{"compound": "V_N defect in the interface region of SiO2 on GaN(1-100)", "system": "3.4 Å from interface 2 on the GaN side, site with 4 Ga neighbors", "method": "r2SCAN", "remark": "one site in one model; one charge is only metastable; the same calculation in HSE06 missed its lab check", "thermodynamic charge transition level ε(+2/+1) referenced to the GaN valence band maximum [eV]": -0.03, "thermodynamic charge transition level ε(0/-1) referenced to the GaN valence band maximum [eV]": 2.49}